Simulation summary

compound & symmetry & case & method & remark & net spin moment of the cell [μB] & largest spin moment on one atom [μB] \\
\hline
CSi2O6 & C2, monoclinic & neutral V_Si defect, cell size N_atoms = 36 & LDA & - & 3.999 & 0.736 \\
K2HgO2 & I4/mmm, tetragonal & Sb_Hg defect, 1 of 5 replaced & PBE+D3(BJ) & - & 1 & 0.415 \\
ordered Sc0.5Al0.5N & R3m, rhombohedral & neutral F_i defect, cell size N_atoms = 28 & PBE & - & 1 & 0.057 \\
Cd3HgS3Se & P3m1 & neutral Cd vacancy (site 1 of 3), 32-atom cell & LDA & doubtful & 0.468 & 0.083 \\